Calculated properties

Task: estimate the HSE06 result for GaAl₃B₄CN₇ in #1 (near configuration) (remark: doubtful: it includes the strain energy of another functional's geometry).
Answer: interaction energy of the pair (negative for attraction) -4.313 eV

Q: What does TM give for a (100) slab of Y₅TeSe₅ in #12 (12.2 Å thick layer)?
A: The work function is 3.26 eV.

Q: What does HSE06 give for Nb6MnRh in Pm-3?
A: The density of states within about 0.4 eV of the Fermi level is 0.590 states/eV per atom.

Q: What does r²SCAN+SOC give for Ca₃Y in #129 (remark: doubtful: it includes the strain energy of another functional's geometry)?
A: The energy of formation is 0.03 eV per atom.

Task: estimate the PBEsol+SOC result for a neutral Cl vacancy in Al2Te2ClI in Cm (36-atom cell).
Answer: net spin moment of the cell 0.998 μB, largest spin moment on one atom 0.174 μB and largest orbital moment on one atom, in size 0.008 μB

Q: What does r2SCAN give for a neutral Ge monovacancy (site 2 of 4) in SnGe₄S₂Se₃ in #160 (calculated in a cell of 40 atoms) (remark: doubtful: it relaxed to a cell whose proportions differ from the given one's by over 8%)?
A: The theoretical widest gap near the Fermi level is 0.540 eV and the theoretical gap between filled and empty levels is 0.000 eV.

Task: estimate the HSE06 result for Ni₂SnAs in #59.
Answer: theoretical band gap 0.00 eV

Q: What does HSE06 give for Cu substituting for Nb in delta′-NbN in P63/mmc (1 in 18)?
A: The substitution energy is 3.84 eV.

Task: estimate the r2SCAN result for Ni substituting for Ir in Sr4IrO6 in R-3c (1 in 4).
Answer: net spin moment of the cell 3 μB and largest spin moment on one atom 0.550 μB

Q: What does PBEsol give for a (010) slab of LaYFe₂CGe₂ in #8 (8.0 Å thick layer)?
A: The density of states within about 0.2 eV of the Fermi level is 0.747 states/eV per atom, the spin polarisation near the Fermi level is -7.84 % and the largest spin moment on one atom is 1.416 μB.

Task: estimate the HSE06 result for a Zn dopant on a B site (site 2 of 5) in Al₂B₅N₇ in #160 (dopant: Zn, 5%).
Answer: theoretical widest gap near the Fermi level 2.956 eV, theoretical gap between filled and empty levels 0.000 eV, net spin moment of the cell 1 μB and largest spin moment on one atom 0.208 μB

Task: estimate the HSE12s result for a (11-20) slab of PdNiIn₃ in #164 (4.4 Å thick layer).
Answer: work function 4.36 eV

Q: What does r2SCAN give for a (11-20) slab of Ti₆GaC in #148 (11.6 Å thick layer)?
A: The work function is 3.57 eV.

Q: What does r2SCAN give for Ag substituting for Pd (next to 8 Pd and 4 Ti) in ScTiPd6 in P4/mmm (1 in 24) (remark: doubtful)?
A: The substitution energy is 0.51 eV.

Q: What does PBEsol give for Co₂Pt₂Cu₃ in #12?
A: The bulk modulus is 207 GPa.

Task: estimate the SevenNet-0 (machine-learned potential) result for a neutral La monovacancy (14-fold site) in La₄Sn₂O in #11 (pure-element reservoirs, 28-atom supercell).
Answer: defect formation energy 2.07 eV